Calculated properties

1. MoO₂Br₂/SiCl₄/H₂ thermal ALD of MoSi₂ on Mo/Si-terminated tetragonal MoSi₂(110), doses: 10 Pa for 2 s then 100 Pa for 10 s then 100 Pa for 10 s, with 5 s purges: a mean-field microkinetic model on optB88-vdW//rev-vdW-DF2 (worse than guessing on published processes) (remark: this model missed its lab check; no growth of MoSi2, with solid SiO2 favoured; that may be false, as this functional puts deposition too far uphill; not yet steady) net Mo growth per cycle (200 °C) 0.020 atoms/nm², net Si growth per cycle (200 °C) 0.014 atoms/nm²
2. thermally activated atomic layer deposition of Mo₅Si₃ on the Si termination of Mo₅Si₃(110) by successive exposures to Mo[N(CH₃)₂]4, Si₂Cl₆ and then H₂, doses: 10 Pa for 2 s then 100 Pa for 10 s then 100 Pa for 10 s, with 5 s purges: a mean-field microkinetic model on optB88-vdW//rev-vdW-DF2 (worse than guessing on published processes) (remark: this model missed its lab check; growth from the precursor alone may be false; the model has no sink for the precursor's carbon, so any that stays limits growth; no growth of Mo5Si3, with solid C favoured; that may be false, as this functional puts deposition too far uphill; not yet steady) net Mo growth per cycle (200 °C) 0.14 atoms/nm², net Si growth per cycle (200 °C) 0.00 atoms/nm²